## amorphous In-Ga-Zn-O (In:Ga:Zn = 4:1:1), O atom (neighbours In at 2.12 Å (which has 5 O), In at 2.15 Å (5 O), In at 2.17 Å (5 O), In at 2.20 Å (5 O)), quenched sample no. 1, free of defects, convolved with a 1 eV broadening function, energies calibrated on the observed peak of ZnO
r2SCAN with half a core hole results
remark: such values missed their lab check; a learned potential made the glass
onset of the O K-edge absorption (where the cross-section reaches 0.25 Mb): 531.63 eV
centroid of the O K-edge absorption (over 528 to 548 eV): 538.69 eV
peak energy of the O K-edge absorption (1st of 2 peaks): 533.7 eV
peak energy of the O K-edge absorption (2nd of 2 peaks): 539.8 eV

## O-deficient site (V_O) with added Cl close to the a-HfO2/a-InGa3Zn2O8 interface, 0.7 Å into the a-InGa3Zn2O8 from interface 1
DFT-HSE06 results
remark: one site in one model; shallow levels aren't counted
stable charge across the gap of amorphous InGa3Zn2O8: 1 e

## gaseous Pd(OAc)2, name: bis(acetato)palladium
r2SCAN-D4//ωB97X-D3(BJ) results
remark: not checked against measurements
vertical ionization energy: 9.04 eV
adiabatic ionization energy: 8.97 eV
vertical electron affinity: 0.66 eV
adiabatic electron affinity: 1.76 eV
anion vertical detachment energy: 2.84 eV

## β-Si3N4, Pb incorporated on the Si sublattice (Pb_Si), lowest formation energy configuration for each q
DD-r2SCAN results
remark: not checked against measurements
lowest principal value of the elastic dipole (positive if it expands the crystal) (charge -2, Fermi level at the valence band top): 9.7 eV
middle principal value of the elastic dipole (positive if it expands the crystal) (charge -2, Fermi level at the valence band top): 11.6 eV
highest principal value of the elastic dipole (positive if it expands the crystal) (charge -2, Fermi level at the valence band top): 36.8 eV

## acetic acid on the clean NiAl(110) surface, molecular adsorption, coverage 1.08 nm⁻²
r2SCAN+rVV10 results
remark: at best metastable, as a reacted form is lower in r2SCAN+rVV10
deformation energy of the surface: 0.10 eV
deformation energy of the adsorbate: 0.18 eV
interaction energy of the deformed adsorbate and surface: -1.24 eV
nonlocal dispersion term of the adsorption energy: -0.23 eV

## silicon (100) surface in the 2×1 reconstruction with one hydrogen atom bonded to each dimer atom, C atom (in C8H11O2Si; bonded to 3 H and O; one of 2 alike) of the adsorbed product of the step Si-H* + SiPh(OMe)3 → Si-SiPh(OMe)2* + MeOH, surface coverage 0.85 nm⁻²
r2SCAN+rVV10 results
remark: the product may have lower forms
bond length C-H: 1.09 Å
bond length C-O: 1.42 Å
height above the adsorbate-free surface's top heavy atom: 3.3 Å

## Al (Fm-3m, cubic), Zn replacing Al at the peak of the γ-surface path for a 1/6[11-2] displacement on (111)
PBEsol on r2SCAN geometries results
remark: not checked against measurements
segregation energy (on the site nearest the fault plane, negative if bound): -0.008 eV

## the reaction RuCp(CO)2* → RuCp(CO)* + CO* on Ru(10-11)
r2SCAN+rVV10//rev-vdW-DF2 results
remark: the same calculation in rev-vdW-DF2 missed its lab check
activation barrier from the adsorbed reactant: 0.18 eV

## slab model of the tetragonal ZrO2 (110) surface (P42/nmc, free-standing, 4 cation layers), both surfaces with 2 × (2 F in place of one O) per 26 Å² cell each, indexed to a 3.6 Å × 3.6 Å × 5.2 Å cell
r2SCAN+rVV10 results
remark: not checked against measurements; the film left that phase as it relaxed, and what it became depends on the search; the bare film was held to its symmetry
energy change from the bare film (per O replaced by 2 F, taking up HF and giving off H2O, negative if favorable): -3.147 eV

## amorphous In-Ga-Zn-O (In:Ga:Zn = 3:1:1), O atom (bonded to 2 In and 1 Zn; 2.79 Å from the defect) at interstitial H (charge -1; as H on metal; nearest metals Zn at 1.6 Å, Zn at 1.7 Å, In at 2.6 Å, In at 2.7 Å and In at 3.5 Å)
HSE06 on r2SCAN geometries results
remark: such values missed their lab check; a learned potential made the glass; usually not the lowest form at this charge; includes a lasting rearrangement of the glass
quadrupole coupling C_Q of ¹⁷O: 6.30 MHz

## amorphous HfO2 with 6.7 OH per nm², reaction O-[C5H13O2Si]* + Hf(NMe2)4 → O-Hf(NMe2)3* + [C5H13O2Si]NMe2* (Hf(NMe2)4 = tetrakis(dimethylamido)hafnium) at a full inhibitor layer of trimethoxy(propyl)silane (bound by Si(nPr)(OMe)3 + H* → SiC5H13O2* + CH4O; 2.5 per nm²), 1.19 nm² cell, gas at 10 Pa
transition-state theory on ωB97M-V//r2SCAN+rVV10 results
remark: not checked against measurements; from a constrained structure, not a true saddle; one patch of a glass that a learned potential made; the final products' energy is unknown; with estimated vibrations
log10 of the net rate per site in s⁻¹, ignoring competing reactions (150 °C): -37.8
log10 of the net rate per site in s⁻¹, ignoring competing reactions (250 °C): -32.1
log10 of the net rate per site in s⁻¹, ignoring competing reactions (350 °C): -28.2

## 5-layer stack of WS2 in AbA CaC AcA BaB AbA stacking, stacking listed bottom to top, anions in uppercase
HSE06 on r2SCAN+rVV10 geometries results
remark: not checked against measurements
mean electrostatic potential at layer 2's atoms minus layer 1's (from the bottom): 54.3 mV
mean electrostatic potential at layer 3's atoms minus layer 2's (from the bottom): 0.5 mV
mean electrostatic potential at layer 4's atoms minus layer 3's (from the bottom): 49.2 mV
mean electrostatic potential at layer 5's atoms minus layer 4's (from the bottom): -6.4 mV

## one Ta atom on free-standing pristine monolayer h-BN, where it lands, in a periodic sheet of 72 atoms
r2SCAN+rVV10 results
highest filled level relative to the vacuum (on the atom's side): -3.35 eV
lowest empty level relative to the vacuum (on the atom's side): -2.10 eV

## 4H-SiC, P-B pair (P_Si–B_C), lowest formation energy configuration for each q
DFT-HSE06 results
remark: not checked against measurements
lowest principal value of the elastic dipole (positive if it expands the crystal) (charge 0): 3.3 eV
middle principal value of the elastic dipole (positive if it expands the crystal) (charge 0): 3.3 eV
highest principal value of the elastic dipole (positive if it expands the crystal) (charge 0): 3.6 eV

## reduced-density amorphous InGaZnO4 (ρ = 4.75 g cm⁻³), In atom (bonded to 6 O at 2.06 to 2.36 Å), pristine structure from quench run 3
DFT-r2SCAN results
remark: such values missed their lab check, which had only other elements; a learned potential made the glass
quadrupole coupling C_Q of ¹¹⁵In: -201 MHz
field-gradient asymmetry η: 0.77

## gas-phase reaction PMe2(NHMe) → PMe2 + NHMe
r2SCAN-D4//PBE0-D3(BJ) results
remark: not checked against measurements
bond dissociation enthalpy at 298 K: 285.1 kJ/mol

## organosilicate glass (SiCOH) with CH3/Si = 2/3 (Si27C18O45H54 model), one CO2 molecule, at the limiting aperture of a single model cell, centered 2.02 Å from the closest atom of the undeformed glass, with a nearest contact of 2.14 Å from diffusant O to network H
rev-vdW-DF2 on r2SCAN+rVV10 geometries results
remark: not checked against measurements; the glass is a bond-switching model
barrier to permeation (highest point of the easiest path through the glass, relative to the free gas): 0.43 eV
barrier to diffusion (highest point of the easiest path through the glass, relative to the lowest site): 0.66 eV

## amorphous SiO2 at a free-OH density of 1.4 nm⁻², ligand transfer O* + SF4 → O-SF3* + F*, which hands F to a top Si atom (originally bonded to 4 O), 1.45 nm² surface cell
rev-vdW-DF2//r2SCAN+rVV10 results
remark: not checked against measurements; one patch of a glass that a learned potential made; other bonds change too; the site is in a strained three-membered ring; the surface is metastable, as it has a lower form
reverse barrier: 1.66 eV

## ScSi (Cmcm, orthorhombic), substitutional Sc on the Si sublattice paired with a single Si vacancy
RPBE + transition-state theory with r2SCAN vibrations results
remark: the same calculation in r2SCAN missed its lab check on diffusion in compounds
log10 of the defect's own diffusion coefficient in cm²/s at 300 °C (along c): -16.7

## OH-terminated amorphous TiO2 (4.1 OH nm⁻²), reaction C3H9Si* + H2O → C3H10OSi + H* at a full inhibitor layer of (dimethylamino)trimethylsilane (bound by SiMe3(NMe2) + H* → SiC3H9* + C2H7N; 3.4 per nm²), 1.46 nm² supercell
ωB97M-V//r2SCAN+rVV10 results
remark: r2SCAN+rVV10 missed its lab check on layers' densities and losses; one patch of a glass that a learned potential made
activation barrier (from the adsorbed state): 1.31 eV
transition-state energy (relative to the separated reactants): 0.88 eV
reaction energy (from the separated reactants to the adsorbed products): -0.29 eV
reaction energy (from the separated reactants to the separated products): 0.75 eV
desorption energy of the gaseous product: 1.04 eV

## HfZrO4 (Pc), interstitial O, polar orthorhombic phase, Hf and Zr in alternate (001) planes, charge +1, spin 1/2, about C1 symmetry, nucleus: O with 2 Zr at 2.04 to 2.21 Å and 1 Hf at 2.14 Å, 2.45 Å from the atom with the most spin
DFT-HSE06 results
remark: this charge is never the stable one
net p spin on the atom (in its PAW sphere): 0.032 electrons

## alpha-Al2O3, Sb incorporated on the Al sublattice (Sb_Al), off-site Sb, q = -2, direction-averaged, carrier scattering not included
PBEsol (partly with r2SCAN force constants) + T-matrix and Boltzmann transport results
remark: the same calculation in r2SCAN missed its lab check on dopants that give free carriers; the defect's scattering is probably a little low; may not be converged in the phonon mesh; the change in the bonds probably reaches beyond the atoms calculated
threshold defect concentration (lowering the lattice thermal conductivity at 300 K by 10%): 1.2e+19 cm⁻³
threshold defect concentration (lowering the lattice thermal conductivity at 300 K by 50%): 1.9e+20 cm⁻³

## GaP, interstitial As atom (As_i)
DD-RSH-CAM results
remark: the guest may have taken a host atom's site
distance from the As atom to its nearest neighbour, P (charge +3): 2.40 Å
distance from the As atom to its nearest neighbour, P (charge +2): 2.40 Å
distance from the As atom to its nearest neighbour, P (charge +1): 2.41 Å

## single interstitial Ni atom in a-Ni60Nb40, relaxation started from the biggest holes in the network, averaged over sites
DFT-r2SCAN results
remark: a learned potential made the glass
Bader charge of Ni (at the easiest hop's saddle): -0.58 e
Bader volume of Ni (at the easiest hop's saddle): 12.8 Å³
magnetic moment of Ni (at the easiest hop's saddle): 0.0 μB
distance from Ni to its nearest atom (at the easiest hop's saddle): 2.29 Å